DFT results

PNbS$_4$ (I$\bar{4}$, #82), (1 0 0) face, 8.4 Å thick; DFT-r2SCAN (remark: doubtful: the cells may differ in a second way, such as a distortion that only some of them made, so their differences needn't come from the stated change); electron affinity 5.24 eV